## YPdGe(110) surface in #216, t_film = 4.5 Å
PBE results
surface energy σ: 1.03 J/m^2

## Li4SeS3 in P3m1
r2SCAN+rVV10 results
calculated band gap Eg: 1.02 eV

## Mo4TeSeS6, two-dimensional crystal
RPBE results
remark: doubtful
E_vac − E_CBM: 3.64 eV

## InAlAsSb in R3m, Ge substituting for Al, 1 in 7
PBE results
remark: doubtful: it includes the strain energy of another functional's geometry
substitutional energy: 1.14 eV

## SnSSe in #164, two-dimensional crystal, 1L
LDA results
remark: doubtful
ionization potential (IP): 6.49 eV

## InZrCN in P4/mmm, (110) surface, 7.0 Å film
PET-MAD-S 1.6 (machine-learned potential) results
surface energy σ: 1.03 J/m^2

## Sn2PtS3Se3 in #8
r²SCAN results
CBM effective mass: 0.77 m_e

## NaYS2 in #166, neutral vacancy on the Y sublattice, 28 atoms per supercell
LDA results
remark: doubtful: the moment doesn't fit the electron count, so bands are partly filled on this k-mesh
M_tot per cell: 2.799 μB
maximum local spin moment: 0.395 μB